Within PET-OMat-S (machine-learned potential), the (10-10) La2RuIr3 surface (P6_3/mmc, hexagonal) (thickness t = 14.1 Å) is found to have a surface energy γ of 1.3 J/m2.

Sb-site Se in rhombohedral Sb2Te3 (R-3m, rhombohedral) (sublattice concentration 1/14) was studied in r2SCAN+D3(BJ), where its cell parameter a equals 4.273 Å, its lattice parameter c equals 31.01 Å, its average bond length at the dopant site (6 nearest neighbors) equals 3.428 Å and its change in cell volume per atom equals -0.076 %.

Sb-site Ga (4-fold site) in UPdSb2 (P4/nmm, tetragonal) (sublattice concentration 1/16) was studied in DFT-r2SCAN, where its DOS within ~0.4 eV of EF equals 0.691 states/eV per atom, its spin polarisation in the vicinity of the Fermi level equals -0.72 %, its total magnetic moment per cell equals 1.277 μB and its maximum atom-resolved spin moment equals 2.409 μB.

Within SevenNet-0+D3(BJ) (machine-learned potential), SrS2O6 (R3, rhombohedral) is found to have an incompressibility of 13 GPa.

Within PET-OMat-S (machine-learned potential), a neutral Hf monovacancy in TlHfS2F (P2_1/m, monoclinic) (30-atom host supercell, chemical potentials taken from the elemental phases) is found to have a formation enthalpy of 9.2 eV.

Within DFT-PBEsol, LiAgCuTaTe4 (P222, orthorhombic) is found to have an incompressibility of 17 GPa.

Within DFT-HSE06, the (001) surface of Fe2GeO5 (Cmcm) (9.4 Å film) is found to have an ionization potential of 7.9 eV.

Si-site Al (site 1 of 6) in PdNi2Si3 (P4mm, tetragonal) (sublattice concentration 1/24) was studied in MS-B86bl, where its DOS within ~0.4 eV of EF equals 0.264 states/eV per atom.

Within DFT (LDA), TaMnPt2 (I4/mmm, tetragonal) (remark: doubtful: it includes the strain energy of another functional's geometry) is found to have an E_f of -0.5 eV/atom.

Au-site Pt in Mg2Y3Au2AgIn (Cm, monoclinic) (sublattice concentration 1/6) was studied in DFT-r2SCAN, where its cell parameter a equals 7.677 Å, its lattice parameter b equals 13.15 Å, its lattice parameter c equals 4.045 Å, its average bond length at the dopant site (9 nearest neighbors) equals 2.967 Å and its change in cell volume per atom equals -0.627 %.

the (001) Cs2Po5 surface (C2/m, monoclinic) (thickness t = 5.3 Å) was studied in DFT-r2SCAN, where its electron affinity χ equals 2.6 eV.

Within PET-MAD-S 1.6 (machine-learned potential), the (110) surface of Hf6N5 (C2/m) (9.1 Å film) is found to have a surface energy γ of 2.6 J/m2.

Within DFT-PBEsol, LaPtGe2 (Cmcm) is found to have an elastic-constant Debye temperature TD of 268.2 K.

N substituting for S (next to 3 Hf) in HfSn2S2Se4 (P3m1) (1 in 8) was studied in CAM-B3LYP, where its calculated occupied-unoccupied gap equals 0.000 eV.

Within rev-vdW-DF2, NiSe6F2 (C2/m, monoclinic) is found to have a harmonic mean of the directional hole effective masses of 0.717 m_e.

Within DFT-HSE06, the (110) Ti3RuPd4 surface (P4/mmm, tetragonal) (thickness t = 11.2 Å) is found to have a calculated energy gap of 0.0 eV.

Within r2SCAN+SOC, Mo-site Sb in A15 Mo3Ge (sublattice concentration 1/24) (remark: doubtful: it includes the strain energy of another functional's geometry) is found to have a substitution energy of 3.3 eV.

Within DFT-HSE06, Si-site Ga (next to 8 Mo and 2 Si) in Mo5Si3 (C2/c, monoclinic) (sublattice concentration 1/12) is found to have a DOS within ~0.4 eV of EF of 0.453 states/eV per atom.

Ba2OHI (C2/m, monoclinic) was studied in DFT-PBEsol, where its isotropic aggregate VS equals 1.639 km/s and its elastic-constant Debye temperature TD equals 180.6 K.

A neutral As-on-P antisite in La8As3P3N (R-3m) (30-atom cell, from the pure elements) was studied in DFT-r2SCAN, where its formation enthalpy equals 0.1 eV.

Si-site As (next to 4 Nb, 9 Si and 1 Ti) in TiNb2Si6 (C222, orthorhombic) (sublattice concentration 1/24) was studied in DFT-PBEsol, where its substitution energy equals 0.2 eV.

WMo3P6SbAs (Cm, monoclinic) was studied in DFT-r2SCAN, where its incompressibility equals 169 GPa.

the (110) MgZrNi2 surface (Fm-3m, cubic) (thickness t = 6.6 Å) was studied in BEEF-vdW, where its WF equals 4.1 eV.

Zr4Rh4InGa3 (Imm2, orthorhombic) was studied in LAK (remark: doubtful: it includes the strain energy of another functional's geometry), where its E_f equals -0.7 eV/atom.